Calculated properties

- gaseous P2H4, name: diphosphane: ωB97M-V//ωB97X-D3(BJ) (remark: not checked against measurements; the ion is at best metastable) AEA -0.35 eV, anion VDE 0.74 eV
- gaseous BMe2Br, name: bromodimethylborane: CCSD(T)//ωB97X-D3(BJ) (remark: not checked against measurements; the ion is at best metastable) AEA -0.19 eV, anion VDE 0.67 eV
- gaseous TiCl(NMe2), name: chloro(dimethylamido)titanium: ωB97M-V//ωB97X-D3(BJ) (remark: not checked against measurements; a ground state's spin is unsure) AEA 0.79 eV, anion VDE 0.82 eV
- gaseous guan, name: the neutral radical of the N,N'-diisopropyl-2-dimethylamidoguanidinato ligand: PBE0-D3(BJ)//ωB97X-D3(BJ) (remark: this method's mean absolute error is over its lab check's limit) AEA 1.87 eV
- gaseous Mn(CO)4, name: tetracarbonylmanganese: r2SCAN-D4//ωB97X-D3(BJ) (remark: not checked against measurements; the double hybrid and the other functionals disagree; a ground state's spin is unsure) AEA 2.51 eV
- gaseous Zn(OH)(Me-amd), name: (N,N'-dimethylacetamidinato)(hydroxo)zinc: B2GP-PLYP-D3(BJ)//ωB97X-D3(BJ) (remark: not checked against measurements; the ion is at best metastable; a dipole-bound anion wouldn't show in this basis) AEA -0.28 eV
- gaseous CH2=CMeCOOMe, name: methyl methacrylate: B2GP-PLYP-D3(BJ)//ωB97X-D3(BJ) (remark: the ion is at best metastable) AEA -0.19 eV
- gaseous ZnMe(OiPr), name: isopropoxo(methyl)zinc: CCSD(T)//ωB97X-D3(BJ) (remark: not checked against measurements; the ion is at best metastable) AEA -0.20 eV, anion VDE 0.93 eV